DFT results

## alpha-quartz SiO2, defect pair of a native oxygen interstitial and a native oxygen interstitial, charge state -1, total spin 1/2, approximate point group C1
DFT-HSE06 results
total oxygen spin population: 1.00 electrons
total silicon spin population: 0.00 electrons

## rutile TiO2 (P42/mnm, tetragonal), vacant oxygen site, spin-1/2 center with charge +1, near-Cs symmetry
DFT-HSE06 results
remark: the defect's images may have set the spin's place; its structure isn't quite that of the measured centre
total oxygen spin population: 0.05 electrons
total titanium spin population: 0.95 electrons